{"compound": "MgAl2O4 glass", "system": "reaction Mg-O + HF → Mg-F + H-O of one molecule with one Mg-O bond, a single bond of length 1.96 Å selected for low TS energy, target Mg bound to 5 O, departing O bound to 2 Al plus 1 Mg at 109° and 133° from the bond", "method": "transition-state theory on r²SCAN+rVV10", "remark": "not checked against measurements; a learned potential made the glass; other bonds change too; the search is unsure in glasses with a metal; rough, as the saddle's unstable mode wasn't resolved; the attacked bond doesn't fully break; no tunnelling or back reaction", "log10 of the rate per bond in s⁻¹ (in equilibrium with the gas at 1 bar, 400 °C)": 8.0, "log10 of the rate per bond in s⁻¹ (in equilibrium with the gas at 1 bar, 900 °C)": 6.9}
{"compound": "In2O3 glass", "system": "reaction In-O + NH3 → In-NH2 + H-O of one molecule with one In-O bond, one In–O bond (2.1 Å, chosen for a low saddle-point energy), In under attack 5-fold coordinated by O, leaving O 4-fold by In at 109°, 122° and 123° to the bond", "method": "transition-state theory on r²SCAN+rVV10", "remark": "not checked against measurements; a learned potential made the glass; other bonds change too; the search is unsure in glasses with a metal; leaves out any barrier to the bond's final parting; includes a lasting rearrangement of the glass; no tunnelling or back reaction", "log10 of the rate per bond in s⁻¹ (in equilibrium with the gas at 1 bar, 400 °C)": -1.3, "log10 of the rate per bond in s⁻¹ (in equilibrium with the gas at 1 bar, 900 °C)": 1.2}
{"compound": "Si2N2O glass", "system": "reaction Si-O + CH3OH → Si-OCH3 + H-O of one molecule with one Si-O bond, one bond chosen as representative, 1.64 Å long, coordination 1 O + 3 N at the attacked Si and 2 Si at the leaving O, angle at that O 128°", "method": "transition-state theory on r²SCAN+rVV10", "remark": "not checked against measurements; a learned potential made the glass; other bonds change too; the attacked bond doesn't fully break; no tunnelling or back reaction", "log10 of the rate per bond in s⁻¹ (in equilibrium with the gas at 1 bar, 400 °C)": -22.3, "log10 of the rate per bond in s⁻¹ (in equilibrium with the gas at 1 bar, 900 °C)": -11.3}
{"compound": "InGaZnO4 glass", "system": "reaction In-O + NH3 → In-NH2 + H-O of one molecule with one In-O bond, bond length 2.13 Å (representative site), attacked In bonded to 5 O, leaving O bonded to 1 Ga, 2 Zn and 1 In, angles to the bond 110°, 114° and 116°", "method": "transition-state theory on r²SCAN+rVV10", "remark": "not checked against measurements; a learned potential made the glass; other bonds change too; may be several orders of magnitude too high; the search is unsure in glasses with a metal; rough, as the saddle's unstable mode wasn't resolved; no tunnelling or back reaction", "log10 of the rate per bond in s⁻¹ (in equilibrium with the gas at 1 bar, 25 °C)": -28.9}
{"compound": "hydrogenated amorphous silicon, with 10% H (modelled as H12Si108)", "system": "reaction Si-H + NH3 → Si-NH2 + H2 of one molecule with one Si-H bond, at one 1.5 Å bond picked as typical, with the attacked Si bonded to H at 1.50, Si at 2.35, Si at 2.36 and Si at 2.36 Å, and the leaving H to 1 Si", "method": "transition-state theory on r²SCAN+rVV10", "remark": "not checked against measurements; a learned potential made the glass; some cells of the glass have a lower form; may be several orders of magnitude too high; the highest of 2 saddles; no tunnelling or back reaction", "log10 of the rate per bond in s⁻¹ (in equilibrium with the gas at 1 bar, 25 °C)": -20.6}
{"compound": "HfSiO4 glass", "system": "reaction Si-O + H2S → Si-SH + H-O of one molecule with one Si-O bond, single Si–O bond (1.61 Å) chosen for low TS and product energies, attacked Si with 4 O neighbours, leaving O with 1 Si and 1 Hf neighbours at an angle of 137° to the bond", "method": "transition-state theory on r²SCAN+rVV10", "remark": "not checked against measurements; a learned potential made the glass; other bonds change too; the search is unsure in glasses with a metal; the highest of 2 saddles; the attacked bond doesn't fully break; a higher saddle may lie on the way; no tunnelling or back reaction", "log10 of the rate per bond in s⁻¹ (in equilibrium with the gas at 1 bar, 400 °C)": 3.8, "log10 of the rate per bond in s⁻¹ (in equilibrium with the gas at 1 bar, 900 °C)": 4.3}
{"compound": "amorphous SiO2 with one OH group to six Si (modelled as Si36O75H6)", "system": "reaction Si-O + CH3OH → Si-OCH3 + H-O of one molecule with one Si-O bond, at one 1.64 Å bond picked as typical, with the attacked Si bonded to 4 O, and the leaving O to 2 Si at an angle of 132° to the bond", "method": "transition-state theory on r²SCAN+rVV10", "remark": "not checked against measurements; the glass is a bond-switching model; may be several orders of magnitude too high; leaves out any barrier to the bond's final parting; includes a lasting rearrangement of the glass; no tunnelling or back reaction", "log10 of the rate per bond in s⁻¹ (in equilibrium with the gas at 1 bar, 25 °C)": -22.5}